{"formula": "vacuum-separated Hf0.5Zr0.5O2 (011) slab containing 8 cation planes and constructed from the nonpolar orthorhombic structure (space group Pbcn)", "case": "indexed on a 4.9 × 5.7 × 5.2 Å cell, Hf and Zr in alternate planes, with 2 H2O taken up on each face per 38 Å² cell", "xc": "r2SCAN+rVV10", "remark": "not checked against measurements", "ΔE_bulk of the parent phase relative to the m-phase (P21/c) [meV per cation]": 131.9}